Simulation summary

DFT (r2SCAN) gives V3Co4Ga (space group P4/mmm) an imaginary dielectric function ε_2 (interband only) at 0.5 eV of 51, an imaginary dielectric function ε_2 (interband only) at 0.75 eV of 26, an imaginary dielectric function ε_2 (interband only) at 1 eV of 21, an imaginary dielectric function ε_2 (interband only) at 1.25 eV of 23, an imaginary dielectric function ε_2 (interband only) at 1.5 eV of 22 and an imaginary dielectric function ε_2 (interband only) at 2 eV of 36.

DFT (r2SCAN) predicts that YRh4Al8 (space group I4/mmm) has a L* (CIELAB colour) of 78, a redness (a*) of 3, a yellowness (b*) of 13 and a CIELAB chroma C* of 13.

DFT (r2SCAN) gives In7GeIrO8 (space group F-43m) an E_above_hull of 0.0 meV/atom, a cohesive energy per atom of 4.50 eV per atom, a ρ_calc of 7.57 g cm⁻³ and a heat of formation with spin-orbit effects included of -1.527 eV per atom.

r²SCAN+rVV10 gives MnZrSe3 (space group P21/m) a bulk modulus K of 49 GPa.

DFT (r2SCAN) gives Cu2AuSn4 (space group R-3m) a stiffness matrix element C11 of 115 GPa, a stiffness matrix element C12 of 70.0 GPa, a stiffness matrix element C13 of 57.3 GPa, a stiffness matrix element C33 of 140 GPa, a stiffness matrix element C44 of 31.8 GPa and a stiffness matrix element C14 of -5.9 GPa.

DFT (r2SCAN) gives Ba3SrPd (space group Pm-3m) a ΔE_f of -0.3 eV per atom.

r²SCAN+rVV10 predicts that ZrTeSe2 (space group P21/m) has an interband absorption onset energy of 0.58 eV, an opaque-surface solar absorptance α_sol of 60 %, a light transmittance τ_v of a 10 nm layer of 40 %, a width of the hyperbolic region of 0.00 eV and a mean imaginary dielectric constant ε₂ due to interband transitions at wavelengths of 800 to 2500 nm of 5.0.

DFT (r2SCAN) gives Sr2Ir3 (space group Cmce) an Ir 5d PDOS per atom integrated over occupied states of 8.2 and an Ir 5d-band center vs. E_F (occupied states) of -2.65 eV.

DFT (r2SCAN) predicts that AgGaO2 (space group I-42d) has a B/G ratio of 7.69, a longitudinal sound velocity of 4.56 km/s, a S-wave velocity V_S of 1.52 km/s, a Debye sound velocity v_D of 1.73 km/s, a Debye temperature of 216 K and an amorphous limit of the lattice thermal conductivity of 0.74 W/(m·K).

DFT (r2SCAN) predicts that Y3Mg2RuIr2Zn (space group Amm2) has a Zn 3d PDOS per atom integrated over occupied states of 9.9 and a Zn 3d-band center vs. E_F (occupied states) of -7.08 eV.

DFT (r2SCAN) predicts that Ni4Rh5 (space group I4/mmm) has a Ni 3d partial density of states at the Fermi level per eV per Ni atom of 0.87 and a Rh 4d partial density of states at the Fermi level per eV per Rh atom of 0.90.

DFT (r2SCAN) predicts that MgRuO4 (space group P2/c) has a magnetic moment per atom of 0.0 Bohr magnetons per atom.